Q: What does r2SCAN give for Al5W (P6_322)?
A: The lattice constant a is 4.869 Å and the lattice constant c is 8.834 Å.